Calculated properties

When the reaction Ru(C6H6)(chd)* + O* → Ru(C6H6)* + cyclo[CH(O)CH2CH2CHCHCH]* on Ru(10-15) (chd: 1,3-cyclohexadiene) is calculated with optB88-vdW//rev-vdW-DF2 (remark: this method puts whole depositions too far uphill), the surface reaction energy ΔE, each adsorbate in its own cell is -1.03 eV.
When the splitting of surface-bound CH3OH into surface-bound CH3O and one H adatom on Mo(110) with C6H5C2H5 preadsorbed at an areal density of 1.7 nm⁻² (1.75 nm² cell, PhEt: ethylbenzene) is calculated with rev-vdW-DF2 (remark: not checked against measurements; the search may have missed a lower arrangement of the layer), the surface reaction energy ΔE, each adsorbate in its own cell is -1.58 eV.
When the reaction SiH3OCH(CH2N(CH3)2)(CH3)* → SiH2OCH(CH2N(CH3)2)(CH3)* + H* on Ni/Si-terminated NiSi(111) is calculated with rev-vdW-DF2 (remark: not checked against measurements), the surface reaction energy ΔE, each adsorbate in its own cell is -1.14 eV.
We ran optB88-vdW//rev-vdW-DF2 on the loss of one H atom from adsorbed CH3NH2 to the W(110) surface, leaving CH3NH* and H* (remark: not checked against measurements) and found that its surface reaction energy ΔE, each adsorbate in its own cell is -0.79 eV.
We ran r2SCAN+rVV10 on the reaction Mo(NtBu)2(NMe2)2 → MoC12H30N4* (in which the surface's N-Si bond parts; Mo(NtBu)2(NMe2)2 = bis(tert-butylimido)bis(dimethylamido)molybdenum) on amorphous Si3N4 with surface densities of 4.3 NH2 and 4.3 NH per nm² (cell footprint 2.33 nm²) (remark: not checked against measurements; its edge-sharing tetrahedra may be unusually reactive; one patch of a glass that a learned potential made; other bonds change too; the slab has a lower form) and found that its reaction energy before product desorption, relative to the separated reactants, with the surface annealed is -1.83 eV.
When the reaction [C2H3O2]* + Mo(cht)(CO)3 → [C2H3O2]Mo(cht)(CO)2* + CO (Mo(cht)(CO)3 = tricarbonyl(cycloheptatriene)molybdenum) at a full inhibitor layer of acetic acid (bound by AcOH + OH* → C2H3O2* + H2O; 3.4 per nm²), less one molecule per cell, on amorphous SiO2 with 4.1 OH/nm² (cell footprint 1.45 nm²) is calculated with rev-vdW-DF2//r2SCAN+rVV10 (remark: not checked against measurements; one patch of a glass that a learned potential made; the slab has a lower form), the reaction energy from the separated reactants to the adsorbed products is 0.68 eV and the reaction energy from the separated reactants to the separated products is 0.88 eV.
We ran RPBE//rev-vdW-DF2 on the surface reaction AlH2(N(CH3)3)(ads) → AlH2(ads) + N(CH3)3(ads) on Rh(111) (remark: this method puts whole depositions too far uphill; a bond is so stretched that an adsorbate may be little more than its pieces) and found that its surface reaction energy ΔE, each adsorbate in its own cell is 0.78 eV.
We ran r2SCAN+rVV10//rev-vdW-DF2 on the surface reaction Ti(NH3)F2_ads → TiF2_ads + NH3_ads at the N/Ti-terminated (100) surface of TiN (remark: this method puts whole depositions too far uphill) and found that its surface reaction energy ΔE, each adsorbate in its own cell is 0.20 eV.